First-principles data

With r2SCAN+rVV10//rev-vdW-DF2, we obtain for I transfer from adsorbed SiH$_{2}$I$_{2}$ to the Mo/Si-terminated tetragonal MoSi$_{2}$(110) surface to give SiH$_{2}$I* and I* (remark: the same calculation in rev-vdW-DF2 missed its lab check; it probably has a faster way to split; further bonds break past the saddle) an activation energy from the adsorbed reactant of 0.16 eV and an apparent activation barrier, referenced to the gas-phase reactant of -2.59 eV.

Calculations on a substitutional hafnium impurity at the aluminum site paired with a substitutional hafnium impurity at the aluminum site ($\mathrm{Hf_{Al}}$–$\mathrm{Hf_{Al}}$) in alpha-alumina (charge -1, spin 1/2, about Ci symmetry, nucleus: O with 3 Al at 1.83 to 1.97 Å and 1 Hf at 2.07 Å, 2.07 Å from the atom with the most spin, mean of 2 alike) with HSE06 yield an isotropic hyperfine interaction with the oxygen-17 nucleus of -1.29 MHz, an axial component of the ¹⁷O hyperfine tensor, (A∥ − A$_{iso}$)/2 of -3.11 MHz, a ¹⁷O nuclear quadrupole coupling e²Qq/h of 2.66 MHz, an electric field gradient asymmetry parameter of 0.81, a net spin within the atom's Voronoi cell of 0.040 electrons and a l = 1 component of the spin population in the atom's PAW sphere of 0.008 electrons.

Calculations on a substitutional magnesium impurity at the silicon site paired with interstitial carbon ($\mathrm{Mg_{Si}}$–$\mathrm{C_{i}}$) in 4H-silicon carbide (4H polytype, charge +1, Cs symmetry, local vibrational mode: the 8th highest of 8, in a phonon gap) with r2SCAN (remark: its lab check passed, but had no case like this) yield a harmonic vibrational frequency of 643 cm-1.

Calculations on substitutional bismuth paired with substitutional antimony ($\mathrm{Bi_{Si}}$–$\mathrm{Sb_{Si}}$) in diamond cubic silicon (Fd$\bar{3}$m) (net spin 1 μB at charge +1 and 0 μB at charge 0) with r2SCAN (remark: it has rearranged away from the named sites; the pair isn't bound at some charges; such energies were too low in their lab check) yield an optical ionization energy (vertical) for electron detrapping from charge 0 of 0.48 eV and a vertical emission energy for radiative hole capture at charge state 0 of 0.30 eV.

Calculations on oxygen interstitial near the heterointerface of an amorphous HfO$_{2}$ film on amorphous InGaZn$_{4}$O$_{7}$ (1.0 Å into the amorphous InGaZn4O7 from interface 2, bonded to 2 O at charge +2, bonded to 2 Hf + 1 Zn at charge -2) with HSE06 (remark: one site in one model; includes a wider rearrangement of the stack; the defect moves or rebonds away from this site; not converged with the cell's size; its depth differs with its charge; this method missed its lab check) yield a Hubbard U of the defect level, U_eff, with q = -1 as the middle charge state of -1.12 eV.

Calculations on interstitial Zn near the interface of amorphous SiO2 on amorphous InGaZnO4 (model 2) (0.7 Å into the amorphous SiO2 from interface 1, bonded to 4 O at charge +2, bonded to 4 O at charge 0) with r2SCAN (remark: one site in one model; includes a wider rearrangement of the stack; not converged with the cell's size; the same calculation in HSE06 missed its lab check) yield a Hubbard U of the defect level, U_eff, with q = +1 as the middle charge state of -0.58 eV.

Calculations on the etch step (*N)2(*NH)SiCl + H2O(g) → (*N)2SiCl(OH)···*NH2 (H2O adding across the Si-N back bond (to *NH)) on β-Si$_{3}$N$_{4}$(0001) slab covered with 6.0 Cl/nm² and 6.0 NH/nm² (1.50 nm² cell) with r2SCAN+rVV10 (remark: not checked against measurements; other bonds change too; the product isn't quite the equation's) yield an energy change on forming the product from the separated reactants of -0.04 eV.

Calculations on 2H-WS$_{2}$ (P63/mmc) with 6.25% of the S atoms replaced by Te (2.3×10²¹ cm⁻³) (bulk layered crystal, periodic array of neutral dopants, at the undoped r2SCAN+rVV10 lattice, no spin-orbit coupling) with r2SCAN on r2SCAN+rVV10 geometries (remark: not checked against measurements) yield a ΔE$_{C}$ on doping, lowest sublevel of the split edge of -0.117 eV, an unfolding weight of the lowest-energy CBM sublevel of 48 %, an E(2nd-lowest split CBM level, doped) − E$_{CBM}$(undoped) of -0.027 eV, a spectral weight of the second-lowest sublevel of the split CBM of 31 %, an energy shift due to doping of the third-lowest-lying level of the split conduction band bottom of 0.026 eV and a third-lowest split CB-edge level spectral weight of 17 %.

Calculations on the band of the skeletal bend at C bonded to Mo and O (mixed with the skeletal bend at Mo bonded to five C and O; the 3rd highest in wavenumber of 4 such; one mode per cell) at the reacting site after the step Mo(CO)6 → Mo(CO)5* + CO on hydroxylated m-HfO$_{2}$($\bar{1}$11) with 2.3 terminal and 2.3 bridging OH groups per nm² (1.3 nm² cell) with rev-vdW-DF2 (remark: such values missed their lab check in r2SCAN+rVV10; the product may have lower forms) yield a harmonic frequency of 382 cm-1.

With PBEsol on HSE06 geometries, we obtain for a substitutional iron impurity at the hafnium site ($\mathrm{Fe_{Hf}}$) in hafnon (hafnium silicate) (charge -1, spin 5/2, about D2d symmetry, nucleus: O with 1 Si at 1.62 Å, 1 Fe at 2.07 Å and 1 Hf at 2.23 Å, 2.07 Å from the atom with the most spin, mean of 4 alike) (remark: the sign means little, as η is near 1) a ¹⁷O nuclear quadrupole coupling e²Qq/h of 2.91 MHz.

With transition-state theory with Eckart tunneling on ωB97M-V//ωB97X-D3(BJ), we obtain for the gas-phase reaction RuOF$_{4}$ + CH$_{3}$OH → RuO(CH$_{3}$O)F$_{3}$ + HF (remark: this method missed its lab check on rates; overstated, as the saddle lies below the reactants) a log10 of the reaction efficiency k/k$_{coll}$ at 100 °C in the high-pressure limit of -4.3, a log10 of the reaction efficiency k/k$_{coll}$ at 200 °C in the high-pressure limit of -4.4, a log10 of the reaction efficiency k/k$_{coll}$ at 300 °C in the high-pressure limit of -4.5 and a log10 of the reaction efficiency k/k$_{coll}$ at 400 °C in the high-pressure limit of -4.5.

With ωB97X-D3(BJ), we obtain for the gas-phase protolysis Ti(CH3)Cl3 + (CH3)3CNH2 → Ti((CH3)3CNH)(CH3)Cl2 + HCl a Ti–Cl bond distance (reacting bond, first reactant) of 2.17 Å, a MBO of the reacting Ti–Cl bond in reactant 1 of 1.15, a Hirshfeld charge of Ti in the first reactant of 0.45 e, a length of the reacting H–N bond in the second reactant of 1.02 Å and a Mayer bond order (MBO) of the reactive H–N bond in the second reactant of 0.99.

With HSE06, we obtain for a substitutional lanthanum impurity at the zirconium site ($\mathrm{La_{Zr}}$) in ordered Hf$_{0.5}$Zr$_{0.5}$O$_{2}$ (P2$_{1}$) (an ordered alloy) a displacement of La from the lattice site in charge state +1 of 0.08 Å.

Calculations on an ordered monolayer of the carboxylic acid C5H10O2 (R-COOH → RCOO* + H*, R = butyl, H* on a surface anion) on uncoated beta-Ga$_{2}$O$_{3}$(010) with r2SCAN+rVV10 on rev-vdW-DF2 geometries (remark: not checked against measurements; the uncoated surface has a lower, rebuilt form; a small difference, which magnifies errors) yield an energy change per molecule added on taking the packing density from 1.46 to 2.91 per nm² (negative if energy is released) of -2.6 eV and an energy change per molecule added on taking the packing density from 2.91 to 4.37 per nm² (negative if energy is released) of -2.4 eV.

Calculations on Co(acac)3 adsorbed on Si-terminated CoSi2(111) precovered with 4.0 I per nm² (1.49 nm² cell, acac: acetylacetonate) with rev-vdW-DF2 (remark: this method missed its lab check on clean surfaces; it binds differently on the clean surface) yield a ΔΔE_ads vs. clean surface (positive = weaker binding) of -0.08 eV.

With r2SCAN, we obtain for the 14 O atoms (those within 4 Å of the defect) at an O vacancy holding one H (charge -1; as H on metal; the missing O was bonded to 2 In and 2 Zn; nearest metals Zn at 1.8 Å, Zn at 2.0 Å, In at 2.1 Å, In at 2.6 Å and Zn at 3.8 Å) in amorphous InGaZnO$_{4}$ (a-InGaZnO$_{4}$) (remark: not checked against measurements; a learned potential made the glass; it may ionize in a larger cell; metals trap two of the electrons, and in HSE06 such forms are almost never as stable as charge +1; without the cell's charged background, about 0.2 eV higher per unit of positive charge) an initial-state ⟨E$_{B}$(defect) − E$_{B}$(no defect)⟩ for the O 1s level of the same atoms of 0.02 eV.

With DD-r2SCAN, we obtain for a substitutional fluorine impurity at the oxygen site ($\mathrm{F_{O}}$) in wurtzite beryllium oxide (net spin 1 μB at charge -2 and 0 μB at charge -3, in a metastable form at charge -2) (remark: it has rearranged away from the named sites; one charge is never the lowest (negative U); such values missed their lab check) a Franck–Condon relaxation energy in charge state -2 after a vertical transition from charge state -3 of 2.42 eV and a Franck–Condon relaxation energy in charge state -3 after a vertical transition from charge state -2 of 2.19 eV.

Calculations on gaseous Zr(NHtBu)(OMe)3 (name: (tert-butylamido)trimethoxozirconium) with ωB97M-V//ωB97X-D3(BJ) (remark: the ion is at best metastable) yield a Zr 4d contribution to the orbital occupied by the extra electron at the optimized anion geometry of 44 %, a Zr 5s contribution to the orbital occupied by the extra electron at the optimized anion geometry of 30 %, a contribution from outside the free atoms' occupied shells to the extra electron's orbital in the optimised anion of 16 % and a r.m.s. radius of the attached electron's orbital in the geometry-optimised anion of 2.4 Å.

Calculations on Ag substituting for Dy in C-type Dy2O3 (substitutional site 8a, coordination number 6 with O ligands, mean bond length at the site 2.28 Å) with DD-RSH-CAM (remark: less sure for a partly filled d or f shell; a charge may not be stable; the host's gap may be too wide) yield a transition level ε(+2/+1) measured from the VBM of 1.63 eV, a transition level ε(+2/+1) measured down from the CBM of 5.10 eV, a transition level ε(+1/0) measured from the VBM of 1.76 eV and a transition level ε(+1/0) measured down from the CBM of 4.97 eV.

Calculations on an ordered monolayer of the carboxylic acid C13H23F3O2 (R-COOH → RCOO* + ½ H2, R = 12,12,12-trifluorododecyl) on bare (111)-oriented rhodium surface (4.02 molecules per nm², 1 per cell) with rev-vdW-DF2 (remark: this kind of calculation missed its lab check; such tilts were far too large) yield a θ$_{tilt}$ of the chains (vs surface normal) of 44 °.

Calculations on an O atom (bonded to 2 In and 2 Zn; to 2 In and 3 Zn without the defect; 2.66 Å from the defect) at an O vacancy holding one H (charge +1; as H on metal; the missing O was bonded to 1 In and 3 Zn; nearest metals Zn at 1.7 Å, Zn at 2.0 Å, Zn at 2.3 Å, In at 2.8 Å and In at 3.1 Å) in amorphous In-Zn mixed oxide with a molar In-to-Zn ratio of 1:2 with r2SCAN (remark: not checked against measurements; a learned potential made the glass; includes a lasting rearrangement of the glass; without the cell's charged background, about 0.2 eV higher per unit of positive charge; with the core hole its sign may differ) yield an initial-state oxygen 1s core-electron binding energy minus its mean value in the film without defects of 0.14 eV and an initial-state ΔBE(O 1s) vs. the same atom without the defect of 0.26 eV.

With r2SCAN+rVV10, we obtain for α-quartz SiO2(10-10) with 7.6 vicinal silanols per nm², after replacing 0.8 OH per nm² by Cl (1.31 nm² cell) (remark: from a provisional projection) a Cl-Si ICOHP (avg.), added Cl attached to 1 Si of -7.68 eV and a mean BO(Cl–Si) by ICOBI, added Cl bonded to 1 Si of 0.84.

With r2SCAN on r2SCAN+rVV10 geometries, we obtain for a surface F atom (bonded to Ga, and to Hf of the adsorbate; 0.2 Å above the adsorbate-free surface's top heavy atom; one of 2 alike) beside reacted Hf(NMe2)4 (turned into C8H25HfN4 (with H from the slab, on F)) on GaN(10-10), with one F on each top Ga and one H on each top N (coverage 1.01 per nm²) (remark: other products may be lower) a F Bader charge (ground state) of -0.78 e, a Bader charge of F with the core hole (hole charge included) of -0.03 e and a peak-to-peak variation of the initial-state fluorine 1s shift among like atoms of 0.15 eV.

With ωB97M-V/C-PCM//B3LYP-D4, we obtain for the oxidation of the Si–Ge bond in SiGe (modeled by the cluster SiH$_{3}$-GeH$_{3}$) by H$_{2}$O$_{2}$ combined with HF in aqueous solution (3 further explicit waters, etchant at 1 mol/L, its parts already together, multistep oxidation) (remark: this method missed its lab check; ωB97M-V's barriers for Ge and SiGe are far above those from measured etch rates) a Gibbs energy of activation at 25 °C taken as the largest increase from the reactants or any preceding minimum of 138.8 kJ/mol and a log10 of the Eyring rate constant per bond (s⁻¹) at 25 °C and 1 M preassociated etchant of -11.5.

With rev-vdW-DF2, we obtain for Ir(MeCp)(chd) adsorbed on Ir(100) (chd: 1,3-cyclohexadiene) (remark: an adsorbate's ring lies on the surface, and has nearly left its metal) a zero-point energy change on adsorption (ΔZPE) of -0.03 eV, a sum of net atomic Bader charges over the adsorbate of 0.13 e, an adsorption-induced work function change at a coverage of one adsorbate per 1.86 nm² of -1.20 eV and a highest unscaled harmonic adsorbate frequency ω$_{max}$ of 3052 cm-1.

With r2SCAN ΔSCF on r2SCAN+rVV10 geometries, we obtain for a surface O atom (bonded to 2 Zn, and to Zn of the adsorbate; 0.3 Å above the adsorbate-free surface's top heavy atom) beside the adsorbed product of the step O-ZnEt* + OH → O-Zn(OH)* + Et (earlier: ZnEt2 binds at O-H and loses Et as C2H6) on (0001)-oriented wurtzite-phase ZnO, surface-hydroxylated to 5.6 bridging OH groups/nm² (coverage 0.92 per nm²) (remark: its lab check passed, but had no case like this; the slab has an unscreened polarization field; the slab's own field lowers the top's lines by roughly 0.2 eV against the substrate's; the product may have lower forms) a binding energy E$_{b}$ of the oxygen 1s level with respect to the vacuum level of the surface without adsorbates (calibrated to one measured line) of 532.29 eV, a binding energy offset of the oxygen 1s photoemission peak from the substrate's own peak of -0.98 eV and an O 1s CLS in the initial-state approximation, relative to the substrate peak of -0.98 eV.

Calculations on the reaction Cu(hfac)(vtms)(g) + 3 Al(CH3)3(g) → CuAl2(s) + Al(hfac)(CH3)2(g) + vtms(g) + 7/8 CH3CCH(g) + 35/8 CH4(g) (hfac: hexafluoroacetylacetonate, vtms: vinyltrimethylsilane, SiC5H12) with CCSD(T) with measured sublimation enthalpies and rev-vdW-DF2's formation energy of the solid yield a reaction enthalpy ΔH at T = 298 K of -2.50 eV.

Calculations on aqueous-phase [Ti(C$_{2}$H$_{8}$O$_{7}$P$_{2}$)(OH)$_{2}$(H$_{2}$O)$_{2}$]2+ (octahedral, singlet, ligand bound by 2 phosphoryl O, protonated at alcohol O and phosphoryl O ×4; ligand, in any protonation state: 1-hydroxyethane-1,1-diphosphonate) with B3LYP-D4/C-PCM with no outer waters yield a highest harmonic frequency of 3806 cm-1.

With LAK on r2SCAN geometries, we obtain for an O atom (bonded to 2 In, 1 Ga and 1 Zn; 2.74 Å from the defect) at an O vacancy holding two H (charge 0; as two H on metals; the missing O was bonded to 3 In and 1 Zn; nearest metals In at 2.1 Å, In at 2.1 Å, Zn at 2.3 Å, In at 2.5 Å and Zn at 2.9 Å) in amorphous In-Ga-Zn oxide (In:Ga:Zn = 3:1:1) (remark: such values missed their lab check; a learned potential made the glass) an oxygen-17 quadrupolar coupling C_Q of -2.19 MHz.

With HISS, we obtain for W_Ga point defect close to the interface of amorphous Al$_{2}$O$_{3}$ on amorphous InGa$_{3}$Zn$_{2}$O$_{8}$ (0.6 Å into the amorphous InGa3Zn2O8 from interface 1, at a site bonded to 4 O, Fermi level at the VBM of amorphous InGa3Zn2O8, against bcc W and α-Ga) (remark: one site in one model; includes a wider rearrangement of the stack; a lower state of another sort isn't counted; not converged with the cell's size; a hybrid's energy for a metal is a doubtful reference; not checked against measurements) an E^f (q = +3) of -10.07 eV.

With B2GP-PLYP-D3(BJ)//ωB97X-D3(BJ), we obtain for the gas-phase dissociative ionization e⁻ + Pt(OH)(acac) → Pt(acac)⁺ + OH + 2 e⁻ (acac: acetylacetonato) (remark: not checked against measurements) a thermodynamic energy threshold E$_{thr}$ at 0 K of 10.59 eV.

Calculations on CH$_{3}$CH$_{2}$I* → CH$_{3}$CHI* + H* on ethylbenzene-precovered Ru(0001) (1.3 molecules/nm²) (1.59 nm² cell, PhEt: ethylbenzene) with optB88-vdW//rev-vdW-DF2 (remark: the same calculation in rev-vdW-DF2 missed its lab check on clean surfaces' barriers; further bonds break past the saddle; the top lies below the separated reactants or products) yield an activation energy from the adsorbed reactant of 0.99 eV.